r2SCAN+rVV10 run on C17H16INO2 (space group P21) finished: 2p orbital population per C atom (occupied states) = 2.8, carbon 2p band centre (filled states only, valence band top at zero) = -4.97 eV, 1s orbital population per H atom (occupied states) = 0.7, hydrogen 1s band centre (filled states only, valence band top at zero) = -5.91 eV, 2p orbital population per O atom (occupied states) = 4.5, oxygen 2p band centre (filled states only, valence band top at zero) = -4.18 eV
r²SCAN run on Li₂SrMgCl₆ (space group R3, rhombohedral) finished: mean atomic volume = 22.8 Å^3/atom
HSE06 run on LaGeN2 (space group C2/c) finished: theoretical Eg^dir = 2.15 eV, theoretical band gap in the presence of spin-orbit coupling = 2.15 eV
r²SCAN run on Y₂RhCu (space group Amm2, orthorhombic) finished: optical reflectivity R at 450 nm = 51 %, optical reflectivity R at 550 nm = 52 %, optical reflectivity R at 633 nm = 54 %, optical reflectivity R at 650 nm = 54 %
r²SCAN run on InMo₆Se₄S₄ (space group P1, triclinic) finished: average Bader charge of In = 1.21 e, average Bader charge of Mo = 0.92 e, average Bader charge of Se = -0.76 e, average Bader charge of S = -0.92 e
r²SCAN run on Hf₅Zn₄In (space group P4/mmm, tetragonal) (remark: metallic, and in good metals electrons carry most of the heat) finished: bulk-to-shear modulus ratio = 2.71, vl = 3.95 km s⁻¹, speed of sound (transverse waves) = 1.96 km s⁻¹, average speed of sound = 2.20 km s⁻¹, Debye temperature = 249 K, amorphous limit of the lattice thermal conductivity = 0.63 W/(m·K)
r²SCAN run on La₃TcO₆(BO₃) (space group P6₃, hexagonal) finished: density of states effective mass for electrons = 10 m_0, effective conduction band density of states (300 K) = 8e+20 cm^-3, energy separation to the next conduction band of the same spin = 0.00 eV, hole effective mass = 35 m_0, density-of-states mass md* for holes = 11 m_0, valence-band effective DOS at 300 K = 9.8e+20 cm^-3
r²SCAN run on VNi₅Zn₂ (space group I4/mmm, tetragonal) finished: Zn quadrupolar coupling constant CQ (absolute value) = 7.37 MHz, highest Zn NQR frequency = 2.21 MHz
r²SCAN run on Ti₃Fe₅ (space group P4/mmm, tetragonal) finished: electronic DOS at the Fermi energy = 0.76 per eV per atom
r2SCAN+U run on Ba₂CuMgMn₂F₁₄ (space group P-1, triclinic) finished: bulk-to-shear modulus ratio = 2.16, vl = 4.44 km s⁻¹, speed of sound (transverse waves) = 2.37 km s⁻¹, average speed of sound = 2.65 km s⁻¹, Debye temperature = 334 K, amorphous limit of the lattice thermal conductivity = 0.92 W/(m·K)
r²SCAN run on Sc₆Ir₅Zn (space group Immm, orthorhombic) finished: Drude plasma energy ħΩ_p = 3.41 eV, vF,rms = 4.47 ×10⁵ m/s, bulk resistivity × electron mean free path = 20.4 ×10⁻¹⁶ Ω m², smallest intraband plasma frequency = 3.11 eV, maximum plasma frequency = 3.56 eV, ρ0λ along the best axis = 18.1 ×10⁻¹⁶ Ω m²
r²SCAN run on Nb₁₂Sn₃Te (space group Pmmm, orthorhombic) finished: Nb–Nb nearest-neighbor distance = 2.60 Å, nearest-neighbour Nb–Te distance = 2.94 Å, nearest-neighbour Nb–Sn distance = 2.95 Å